DFT results

MoO2Cl2 adsorbed on a full inhibitor layer of 3-hexyne (bound by hexyne → C6H9* + ½ H2; 2.7 per nm²), less one molecule per cell, on clean Cu(111) (surface cell area 1.48 nm², p = 10 Pa) was studied in transition-state theory on rev-vdW-DF2//r2SCAN+rVV10 (remark: not checked against measurements; with estimated vibrations), where its log10 of the equilibrium fractional coverage by the intact molecule, ignoring reactions (400 °C) equals -5.0.
Bis(cyclopentadienyl)ruthenium adsorbed on a full inhibitor layer of butanal (bound by butanal → C4H7O* + ½ H2; 3.8 per nm²) on clean Ru(0001) (surface cell area 1.57 nm², p = 10 Pa) was studied in transition-state theory on r2SCAN+rVV10 (remark: not checked against measurements; with estimated vibrations), where its log10 of the equilibrium fractional coverage by the intact molecule, ignoring reactions (250 °C) equals -6.2.
Tricarbonyl(cycloheptatriene)molybdenum adsorbed on a full inhibitor layer of bis(dimethylamino)dimethylsilane (bound by SiMe2(NMe2)2 + H* → SiC4H12N* + C2H7N; 2.1 per nm²), less one molecule per cell, on amorphous SiO2 with 4.1 OH per nm² (1.45 nm² cell, gas at 10 Pa) was studied in transition-state theory on r2SCAN+rVV10 (remark: not checked against measurements; one patch of a glass that a learned potential made; the reference layer relaxed to a lower form; the slab has a lower form; with estimated vibrations), where its log10 of the equilibrium fractional coverage by the intact molecule, ignoring reactions (250 °C) equals -7.1.
Bis(ethylcyclopentadienyl)ruthenium adsorbed on a full inhibitor layer of ethanol (bound by EtOH → C2H5O* + ½ H2; 6.7 per nm²), less one molecule per cell, on pristine TiN(100) (surface cell area 1.78 nm², p = 10 Pa) was studied in transition-state theory on optB88-vdW//r2SCAN+rVV10 (remark: not checked against measurements; its electronic state is in doubt; with estimated vibrations), where its log10 of the equilibrium fractional coverage by the intact molecule, ignoring reactions (250 °C) equals -6.4.
Within transition-state theory on optB88-vdW//r2SCAN+rVV10, Mo(C6H6)2 adsorbed on a full inhibitor layer of bis(dimethylamino)dimethylsilane (bound by SiMe2(NMe2)2 → SiC4H12N* + C2H6N*; 1.3 per nm²), less one molecule per cell, on clean W(110) (surface cell area 1.48 nm², p = 10 Pa) (remark: not checked against measurements; a structure isn't fully relaxed; with estimated vibrations) is found to have a log10 of the equilibrium fractional coverage by the intact molecule, ignoring reactions (250 °C) of 0.0.
Dicarbonyl(methylcyclopentadienyl)(nitrosyl)molybdenum adsorbed on a full inhibitor layer of butanethiol (bound by BuSH → C4H9S* + ½ H2; 5.9 per nm²), less one molecule per cell, on bare Mo(110) (1.54 nm² cell, gas at 10 Pa) was studied in transition-state theory on optB88-vdW//r2SCAN+rVV10 (remark: not checked against measurements; it binds more strongly between the inhibitors; with estimated vibrations), where its log10 of the equilibrium fractional coverage by the intact molecule, ignoring reactions (250 °C) equals -9.2.
Within transition-state theory on HSE06-D3(BJ)//r2SCAN+rVV10, butanethiol adsorbed on amorphous Si3N4 with surface densities of 4.3 NH2 and 4.3 NH per nm² (surface cell area 1.16 nm², p = 10 Pa) (remark: not checked against measurements; one patch of a glass that a learned potential made; the slab has a lower form) is found to have a log10 of the equilibrium fractional coverage by the intact molecule, ignoring reactions (250 °C) of -5.5.
Butanethiol adsorbed on amorphous Ta2O5 with 4.7 OH/nm² (surface cell area 1.27 nm², p = 10 Pa) was studied in transition-state theory on rev-vdW-DF2//r2SCAN+rVV10 (remark: not checked against measurements; one patch of a glass that a learned potential made; the slab has a lower form), where its log10 of the equilibrium fractional coverage by the intact molecule, ignoring reactions (250 °C) equals -4.0.